Computed values

crystal  case  functional  remark  segregation energy from substitutional solution in bulk ruthenium (negative when the solute is bound) [eV]
silver at the (11-24)[1-100] symmetric tilt grain boundary in hcp ruthenium  Ru substitutional site, 2.6 Å off the boundary plane, 1 solute/0.65 nm²  r2SCAN meta-GGA  this method missed its lab check  0.02